1. Al(CH3)2Cl on the Al/Sc-terminated (111) surface of Al3Sc at an initial Br coverage of 7.7 atoms nm⁻², 1.16 nm² cell: optB88-vdW//rev-vdW-DF2 (remark: the same calculation in rev-vdW-DF2 missed its lab check on clean surfaces) adsorption energy (negative if bound) -0.63 eV
2. decomposition Al(CH3)ClI* → AlClI* + CH3* on CuAl(001) in its η2 phase (Al/Cu-terminated, axes b < c < a): harmonic transition-state theory on optB88-vdW//rev-vdW-DF2 (remark: the same calculation in rev-vdW-DF2 missed its lab check on barriers; no saddle was found on the path) log10 of the forward rate constant in s⁻¹ (200 °C) 7.7, log10 of the forward rate constant in s⁻¹ (300 °C) 8.8, log10 of the forward rate constant in s⁻¹ (400 °C) 9.6, log10 of the backward rate constant in s⁻¹ (300 °C, per site at unit coverages) 10.3, log10 of the reaction probability per collision from the gas (300 °C) 0.0
3. CuAu-I ordered InGaAs2 [P-4m2], Ag on Ga's site, net spin 0 μB at charge 0 and 1 μB at charge -1: DFT-r2SCAN (remark: the spin is unsure; this method missed its lab check) transition level above valence band (0/-1) 0.09 eV, transition level below conduction band (0/-1) 0.21 eV
4. Ni_Mo substitutional defect at the coincidence-site interface of tetragonal-phase MoSi2(110) and Ti-terminated TiN(111), one solute atom per 0.71 nm², matched at 4:9 surface cells, rotated by 0.1°, TiN strained by 0.9% and 0.6%: RPBE (remark: the same calculation in r2SCAN missed its lab check; an idealized interface, with no sites tried inside the TiN; the conductor would break within itself first) Rice-Wang change in the work of separation per solute atom (negative if embrittling) (solute on the MoSi2 fracture surface) -0.52 eV
5. ZrSe2-supported SnSSe layer (S-Sn-Se bottom to top) in AbC BcA registry, sites lettered from the bottom, anions in capitals, strained to a common lattice: optB86b-vdW (remark: not checked against measurements; rough, as the gap is nearly or fully closed) electrostatic potential step (vacuum above minus below) 197.2 mV, interlayer shear mode of rigid layers 12.8 cm-1, interlayer breathing mode of rigid layers 30.5 cm-1
6. amorphous Ga-Zn oxide (Ga:Zn = 1:1), Ga atom (bonded to 4 O at 1.84 to 1.87 Å) (the lower in coupling of 2 such), defect-free, quenched sample 7: r²SCAN with semicore states (remark: such values missed their lab check; a learned potential made the glass) quadrupole coupling C_Q of ⁷¹Ga 7.8 MHz
7. a free-standing (-111) film of 6 cation layers cut from monoclinic (P21/c) HfO2, bare, doped with 2 Sm for Hf and 1 O vacancy per 44 Å² cell, dopants in the second cation layer: LDA on r²SCAN+rVV10 geometries (remark: the same calculation in r2SCAN+rVV10 missed its lab check; includes a move of the O vacancy to the surface) segregation energy from the film's middle (negative if favorable) -0.585 eV per Sm
8. gaseous NbCl4(OtBu), name: (tert-butoxo)tetrachloroniobium: ωB97M-V without VV10//ωB97X-D3(BJ) (remark: not checked against measurements) mean static electronic polarizability 23.6 Å³
9. hexagonal La2O3(0001), clean at the outset, after O→F exchange of 5.8 O per nm² with 2 F per O removed, 1.20 nm² cell: r²SCAN+rVV10 (remark: a rebuilt layer, which a real surface needn't reach; the slab may be too thin) number of broken back bonds in the cell 25
10. a-InGaZnO (In:Ga:Zn = 1:3:6), Zn atom (bonded to 4 O; to 5 O without the defect; 3.38 Å from the defect) at interstitial H (charge -1; as H on metal; nearest metals Zn at 1.7 Å, Zn at 1.7 Å, Ga at 2.9 Å, Zn at 3.1 Å and Ga at 3.4 Å): LAK on r²SCAN geometries (remark: such values missed their lab check; a learned potential made the glass; usually not the lowest form at this charge) quadrupole coupling C_Q of ⁶⁷Zn -14.1 MHz
11. a 5-atom W cluster on bare monoclinic WO3(001), lowest form found, unreacted with the surface: r²SCAN+rVV10 (remark: this method missed its lab check; may include a change of the surface itself; includes a change of depth between the clusters; rests on an intact structure that is metastable against reacting with the surface) energy to split into adsorbed clusters of 3 and 2 atoms 0.80 eV
12. the aqueous oxidation of the Si-Si bond of SiH2-SiH2 in the ring SiH2(SiH2)5 (a cluster model of amorphous silicon) by peracetic acid, 3 further explicit waters, etchant at 1 mol/L, one-step oxidation: ωB97M-V/SMD//B3LYP-D4 (remark: this method missed its lab check) Gibbs energy of the reactant complex relative to the separated reactants (25 °C) 25.4 kJ/mol, Gibbs energy of the transition state relative to the separated reactants (2 Si-O bonds form, Si-Si breaks, O-O breaks and 4 H transfers, 25 °C) 117.4 kJ/mol, Gibbs energy of the product complex relative to the separated reactants (25 °C) -457.3 kJ/mol
13. fluorine-passivated Si(100)-2×1 surface with a single F on every dimer atom, surface Si atom (bonded to 3 Si, and to N of the adsorbate; 1.4 Å below the adsorbate-free surface's top heavy atom) beside reacted Ta(NMe2)5 (split into C8H24FN4Ta (with F from the slab, with no bond to the surface) and C2H6N (on Si)), coverage 0.85 per nm²: r²SCAN on r²SCAN+rVV10 geometries (remark: other products may be lower; less sure, as electrons probably drifted into a level that the hole pulls down) Bader charge of Si (with the core hole, counting its charge) -0.21 e
14. cleavage by aqueous HF of the Sn–N bond in a SnF3-NHSn(OH)3 cluster modeling the oxidized surface of tin nitride, 3 further explicit waters, etchant at 1 mol/L, a path on which the metal first binds the new group: ωB97M-V/C-PCM//B3LYP-D4 (remark: this method missed its lab check; no saddle was found, so a constrained structure stands in for it; includes the metal's uptake of water; the metal may hold too few waters; forms with a further bridge, which can be much lower, were left out) Gibbs energy of the second transition state relative to the separated reactants (Sn-N breaks, 25 °C) -114.3 kJ/mol
15. vapor-phase ligand metathesis of GeH4 with SiCl4 giving GeH3Cl and SiHCl3: transition-state theory with Eckart tunneling on ωB97M-V//ωB97X-D3(BJ) (remark: not checked against measurements) log10 of the rate constant in cm³ molecule⁻¹ s⁻¹ (100 °C, high-pressure limit) -41.4, log10 of the rate constant in cm³ molecule⁻¹ s⁻¹ (200 °C, high-pressure limit) -35.4, log10 of the rate constant in cm³ molecule⁻¹ s⁻¹ (300 °C, high-pressure limit) -31.4, log10 of the rate constant in cm³ molecule⁻¹ s⁻¹ (400 °C, high-pressure limit) -28.6
16. gas-phase dissociative electron attachment e⁻ + PtCl2(tmeda) → PtCl2⁻ + tmeda, tmeda: tetramethylethylenediamine: B2GP-PLYP-D3(BJ)//ωB97X-D3(BJ) (remark: not checked against measurements) thermochemical threshold energy at 0 K 0.11 eV
17. dissociative attachment of an electron to an isolated YCl3(thf) molecule to give YCl2(thf) and an atomic chlorine anion, thf: tetrahydrofuran: ωB97M-V//ωB97X-D3(BJ) (remark: not checked against measurements) thermochemical threshold energy at 0 K 2.14 eV
18. one S atom on free-standing graphene with a four-atom hole (one C and its three neighbours): r²SCAN+rVV10 (remark: barely checked against measurements) binding energy (at its deepest site, against the free atom, positive if bound) 5.06 eV, energy relative to an adatom on the pristine sheet (at its deepest site) -4.49 eV
19. H_i defect in amorphous In-Ga-Zn oxide, cation ratio In:Ga:Zn = 2:1:1, 171-atom sample no. 5: DD-PBE0 + transition-state theory with r²SCAN prefactors (remark: a learned potential made the glass; the activation energy is too high, to judge by measurements) log10 of the diffusivity's Arrhenius prefactor in cm²/s (charge +1, 100 to 400 °C) -1.1
20. amorphous Ga-Zn oxide (Ga:Zn = 2:1), O atom (bonded to 3 Ga; 2.97 Å from the defect) at interstitial H (charge +1; as a hydroxyl; nearest metals Ga at 2.4 Å, Zn at 2.4 Å, Ga at 2.6 Å, Ga at 3.1 Å and Ga at 3.3 Å): HSE06 on r²SCAN geometries (remark: such values missed their lab check; a learned potential made the glass) quadrupole coupling C_Q of ¹⁷O 7.11 MHz
21. thermal ALD of HfSi on Si-terminated HfSi(210) (axes b < c < a) from HfCp2Cl2, then SiH3N(CH3)2, doses: 10 Pa for 2 s then 100 Pa for 10 s, with 5 s purges: a mean-field microkinetic model on rev-vdW-DF2 (worse than guessing on published processes) (remark: this model missed its lab check; the model has no sink for the precursor's carbon, so any that stays limits growth; no growth of HfSi, with solid Si3N4 favoured; that may be false, as this functional puts deposition too far uphill) net Hf growth per cycle (100 °C) 0.00 atoms/nm², net Si growth per cycle (100 °C) 0.00 atoms/nm²
22. a single Al adatom at a close-packed step of Au(100): transition-state theory on RPBE with r²SCAN+rVV10's prefactor (remark: the same calculation in r2SCAN+rVV10 missed its lab check on barriers; a lower route may have been missed; a lower site may have been missed; the prefactor is assumed, and may be tenfold off) rate per path of descending the step by exchange (25 °C) 0.093 s⁻¹, rate per path of descending the step by exchange (100 °C) 58 s⁻¹, rate per path of descending the step by exchange (250 °C) 90000 s⁻¹, rate per path of descending the step by exchange (400 °C) 5.3e+06 s⁻¹
23. Ga7AlAs8 [F-43m], Nb on Al's site, an ordered alloy: r²SCAN with HSE06 band edges (remark: spin-orbit coupling matters here, and is left out; less sure for a partly filled d or f shell; a charge may not be stable) transition level above valence band (+2/+1) 0.00 eV, transition level below conduction band (+2/+1) 1.48 eV
24. gaseous BMe2(dmp), name: (3-dimethylaminopropyl)dimethylborane: binary-encounter-Bethe (BEB) theory on G0W0 levels//ωB97X-D3(BJ) (remark: not checked against measurements) total electron-impact ionization cross section at 70 eV 26.1 Å², total electron-impact ionization cross section at 100 eV 25.2 Å², total electron-impact ionization cross section at 200 eV 19.7 Å², total electron-impact ionization cross section at 500 eV 11.4 Å², total electron-impact ionization cross section at 1000 eV 6.90 Å²